According to r2SCAN molecular dynamics, the Si primary knock-on atom (PKA) in SiC in No. 186 (4H polytype, on one of the polytype's inequivalent sites, bonded to 4 C, 192-atom cell at 0 K, kicked along [0 1 -1 0.21], 68° from pointing at a bonded neighbour, on a line that passes 1.7 Å from the Si atom 2.6 Å ahead) (remark: not checked against measurements) has an energy stored in the relaxed damage (after a recoil of 24.8 eV) of 14.27 eV. According to rev-vdW-DF2, SiH3SiH on the Co/Si-terminated (100) surface of CoSi (remark: this method missed its lab check) has a formation energy (against SiH4(g) and H2(g)) of -1.91 eV.